According to r²SCAN, YRuF6 (R-3) has a local magnetic moment on Ru of 0.65 μ_B.
According to r²SCAN, orthorhombic LaIrAl (Pbcm) has a reflectivity at 450 nm of 48 %, a reflectivity at 550 nm of 56 %, a reflectivity at 633 nm of 54 % and a reflectivity at 650 nm of 54 %.
At the r2SCAN+rVV10 level, Er6CoTe2 (Amm2) shows an Er 5d orbital occupancy per atom of 2.2, a centroid of the occupied Er 5d PDOS (EF = 0) of -1.80 eV, a Co 3d orbital occupancy per atom of 7.9, a centroid of the occupied Co 3d PDOS (EF = 0) of -1.83 eV, a Te 5s orbital occupancy per atom of 1.6 and a centroid of the occupied Te 5s PDOS (EF = 0) of -12.68 eV.
According to r²SCAN, NbRhIn (Immm) has a reflectivity at 450 nm of 57 %, a reflectivity at 550 nm of 58 %, a reflectivity at 633 nm of 59 % and a reflectivity at 650 nm of 60 %.
At the r2SCAN+rVV10 level, SrPb5S6 (C2/m) shows an enthalpy of formation of -1.0 eV per atom.
At the r2SCAN+rVV10 level, Ba2CeBe2As4 (C2/m) shows an average net Bader charge per Ba atom of 1.32 e, an average net Bader charge per Ce atom of 1.63 e, an average net Bader charge per Be atom of 1.52 e and an average net Bader charge per As atom of -1.82 e.
According to r2SCAN+rVV10 shifted to the HSE06 gap, Fr2CoS2 (Ibam) has a long-wavelength limit of the optical refractive index n∞ of 2.04, a high-frequency dielectric constant ε∞ of 4.16, a refractive index n (λ = 589 nm) of 2.12, a double refraction at long wavelengths of 0.147, a Δn(589 nm) of 0.194 and an Abbe coefficient of 14.
At the r²SCAN level, triclinic Er₂CuGe₄O₁₂ (P1̄) shows an electron effective mass along a direction 14° from [11̄0] of 4.5 m0, an electron effective mass along a direction 7° from the reciprocal axis c* of 11 m0 and an electron effective mass along a direction 10° from [110] of 34 m0.
According to r2SCAN+U, orthorhombic TlCr₂OsO₈ (Cmmm) has an electronic DOS at the Fermi energy of 0.31 per eV per atom.
At the r²SCAN level, cubic Cu₃FeS₄ (P4̄3m) shows a computed band gap in the semiconducting spin channel of 1.06 eV.
At the r2SCAN+rVV10 level, cubic Eu₆In₂NH (Fm3̄m) shows a plasma energy ħω_p of 1.65 eV, a vF,rms of 1.65 ×10⁵ m/s and a ρλ of 37.3 ×10⁻¹⁶ Ω m².
At the r2SCAN+rVV10 level, triclinic C₁₁H₁₉ClN₂Pd (P1̄) shows a N 2p orbital occupancy per atom of 3.6, a normalized first moment of the occupied N 2p projected density of states about the VBM of -5.40 eV, a H 1s orbital occupancy per atom of 0.7, a normalized first moment of the occupied H 1s projected density of states about the VBM of -5.44 eV, a Pd 4d orbital occupancy per atom of 8.8 and a normalized first moment of the occupied Pd 4d projected density of states about the VBM of -1.12 eV.